Rh(hfac)* → Rh(CF3C(O)CC(CF3)O)* + H* over Rh(100), hfac being hexafluoroacetylacetonate (hfac: hexafluoroacetylacetonate) was studied in rev-vdW-DF2 (remark: the barrier may be far too high, as the path may not begin at the reactant's lowest pose), where its d(C–H) at the transition state for the bond being cleaved equals 1.44 angstrom, its magnitude of the imaginary vibrational wavenumber at the saddle point, slab kept rigid equals 746 cm-1, its total net Bader charge of the adsorbed species in the TS geometry equals -0.83 e and its ZPE correction to E_a,fwd equals -0.17 eV.
a bilayer of BiTeCl (Cl-Bi-Te from the bottom) on BiTeCl (Te-Bi-Cl from the bottom) with its upper layer shifted 7/12 of the cell's long diagonal from AbC CaB stacking (sites lettered from the bottom, anions in capitals, AbC AbC is at 1/3) was studied in r2SCAN+rVV10 (remark: not checked against measurements), where its relative energy with respect to AbC AbC stacking equals 1.99 meV per unit cell and its interlayer distance between facing atomic planes equals 2.783 angstrom.
A substitutional S impurity at the O site adjacent to a substitutional N impurity at the O site in monoclinic HfO2 (space group No. 14) (in its lowest form at each charge) was studied in DFT (r2SCAN) (remark: not checked against measurements), where its relaxation volume of the defect with charge +1, electron chemical potential at the VBM equals 6.8 Å^3, its relaxation volume (charge state +1, electron reservoir at the CBM) equals 7.6 Å^3, its strain derivative of the defect formation energy, dE_f/dε, for biaxial tension in the (001) plane, q = +1, E_F at the VBM equals -243 meV/% and its dE_f/dε (uniaxial stress ∥ [100], tensile ε > 0, q = +1, E_F = E_VBM) equals -34 meV/%.
the reaction SiHF* → SiF* + H* on Si-terminated ZrSi2(021) (axes c < a < b) was studied in harmonic transition-state theory on r2SCAN+rVV10//rev-vdW-DF2 (remark: the same calculation in rev-vdW-DF2 missed its lab check on barriers; the barrier may be too low, as DFT didn't follow the whole path), where its log10 of the forward rate coefficient in s⁻¹ at 200 °C equals 11.5, its log10 of the forward rate coefficient in s⁻¹ at 300 °C equals 11.7, its log10 of the forward rate coefficient in s⁻¹ at 400 °C equals 11.9 and its log10 of the site-normalized backward rate constant in s⁻¹ at unit coverages, 300 °C equals 6.0.
an α-In2Se3-type monolayer of AlInSSe2 (Se-Al-S-In-Se from the bottom) (the polar form is the one with its fourfold metal below, uniform polarization reversal at fixed lattice, starting with the fourfold metal below and sixfold above, s is the path length over all atoms) was studied in r2SCAN+rVV10 (remark: not checked against measurements), where its height of the middle anion above the metals' mean at s = 2.34 Å equals -0.11 angstrom, its height of the middle anion above the metals' mean at s = 2.63 Å equals -0.20 angstrom, its height of the middle anion above the metals' mean at s = 3.03 Å equals -0.31 angstrom, its height of the middle anion above the metals' mean at s = 3.44 Å equals -0.39 angstrom, its height of the middle anion above the metals' mean at s = 3.82 Å equals -0.44 angstrom and its height of the middle anion above the metals' mean at s = 4.16 Å equals -0.47 angstrom.
Within r2SCAN+rVV10, lithium and scandium co-doped zinc blende ZnO, 4.17 at.% Li and 4.17 at.% Sc on the cation sublattice (stress-free, one quasi-random Zn44Li2Sc2O48 cell) is found to have an average QTAIM atomic charge of Zn of 1.28 e, an average QTAIM atomic charge of Sc of 2.01 e, an average QTAIM atomic charge of Li of 0.89 e and an average QTAIM atomic charge of O of -1.29 e.
Within LDA on r2SCAN+rVV10 geometries, a free-standing (001) slab of antipolar orthorhombic (Pbca) ZrO2 with 6 cation layers (indexed on a 10.1 × 5.3 × 5.1 Å cell, bare, doped with 1 Ge for Zr per 53 Å² cell, dopants in the outermost cation layer) (remark: the same calculation in r2SCAN+rVV10 missed its lab check) is found to have a Ge dopant segregation energy referenced to the mid-film position, negative for favorable segregation of -1.062 eV per Ge.
Within DFT (r2SCAN), a Zn atom (bonded to 5 O at 1.90 to 2.45 Å) in amorphous oxide of Ga and Zn in the atomic ratio 1:2 (defect-free, quenched sample 4) (remark: such values missed their lab check; a learned potential made the glass) is found to have a ⁶⁷Zn C_Q of 35.5 MHz and an electric field gradient asymmetry parameter of 0.78.
antipolar orthorhombic (Pbca) ZrO2 (clamped to the polar phase's (011) plane at +2% biaxial strain, in its own lowest orientation) was studied in r2SCAN+rVV10 (remark: not checked against measurements), where its shortest edge length of the pseudo-cubic unit cell equals 5.035 angstrom, its second-longest pseudocubic lattice parameter equals 5.103 angstrom and its longest pseudocubic lattice constant equals 5.376 angstrom.
N diffusion along the coherent interface of Ir(111) with Ru(0001) (matched at 1:1 surface cells, rotated by 0°, Ru strained by 0.5% and 0.5%) was studied in DFT (r2SCAN) (remark: this method missed its lab check; an idealized interface), where its energy penalty for substitutional occupancy by N relative to its most stable state there equals 1.12 eV and its energy penalty for interstitial occupancy by N relative to its most stable state there equals 0.00 eV.
AlH(CH3) adsorbed on Al/Rh-terminated RhAl(110) precovered with 7.9 CH3 per nm² (1.01 nm² cell) was studied in r2SCAN+rVV10//rev-vdW-DF2 (remark: the same calculation in rev-vdW-DF2 missed its lab check on clean surfaces; the surface itself rearranges; the layer rearranges into a higher form than its reference, and a lower one may exist), where its formation energy relative to Al(s) and CH4(g) equals -0.32 eV.
Within rev-vdW-DF2, subsurface interstitial F under the Si-terminated hexagonal MoSi2(10-11) surface (1.4 F atoms/nm², most stable site 2.15 to 4.3 Å deep) (remark: metastable, as a structure with a displaced host atom lies lower) is found to have a maximum atomic displacement d_max in the host of 0.79 angstrom and a host-lattice strain energy of 2.19 eV.
The etch step (*Ge)Ge(OH)3 + HF(g) → *GeH + GeF(OH)3(g) (HF breaking the last Ge-Ge back bond; once the site has reacted with 2 H2O) on Ge(100)-(2×1):H with one H per dimer atom (1.28 nm² cell) was studied in HSE06-D3(BJ)//r2SCAN+rVV10 (remark: its k-points omit Γ, so the gap may be too wide), where its calculated electronic gap of the starting thin slab model, counting surface states equals 1.86 eV, its highest occupied level of the slab relative to the vacuum level before reaction equals -5.09 eV, its lowest unoccupied orbital energy of the initial slab on the absolute vacuum scale equals -3.23 eV and its calculated thin-slab band gap including surface states at the transition state equals 1.85 eV.
Within rev-vdW-DF2//r2SCAN+rVV10, initially bare ZrN(100), after adsorbing 14.3 O per nm² (0.84 nm² cell) (remark: a rebuilt layer, which a real surface needn't reach; the slab may be too thin) is found to have a WF of 5.92 eV and a change in work function from the unmodified surface of 3.19 eV.
the gas-phase adduct of HfCl4 with CH3CH2OH preceding protonolysis to Hf(CH3CH2O)Cl3 and HCl (singlet) was studied in ωB97X-D3(BJ), where its r(Hf–Cl) of the scissile bond equals 2.37 angstrom, its Hf-Cl Mayer bond order (bond broken by the reaction) equals 1.00, its r(H–O) of the scissile bond equals 0.97 angstrom, its H-O Mayer bond order (bond broken by the reaction) equals 0.94, its r_Hf–O (bond formed during the reaction) equals 2.28 angstrom and its MBO(Hf–O) for the bond formed during the reaction equals 0.34.
Within DFT (r2SCAN), an O atom (bonded to 1 In and 3 Zn; 3.92 Å from the defect) at an O vacancy holding one H (charge -1; as H on metal; the missing O was bonded to 1 In and 3 Zn; nearest metals Zn at 1.3 Å, In at 2.0 Å, Zn at 2.1 Å, Zn at 2.3 Å and Zn at 3.1 Å) in amorphous oxide of In and Zn in the atomic ratio 1:3 (remark: not checked against measurements; a learned potential made the glass; it may ionize in a larger cell; metals trap two of the electrons, and in HSE06 such forms are almost never as stable as charge +1; without the cell's charged background, about 0.2 eV higher per unit of positive charge; with the core hole its sign may differ) is found to have an initial-state contribution to the O 1s binding energy shift from the average over O atoms in the defect-free film of -0.11 eV and an initial-state O 1s core-level shift (CLS) from the same atom's binding energy in the pristine structure of 0.04 eV.